- reaction chd* → cyclo[CH2CHCHCHCHCH]* + H* on Ru(0001) precovered with 1.3 cod per nm², 1.59 nm² cell, chd: 1,3-cyclohexadiene, cod: 1,5-cyclooctadiene: RPBE//rev-vdW-DF2 (remark: any barrier to entering the layer is left out) energy of the activated complex relative to the reactant in the gas phase -0.15 eV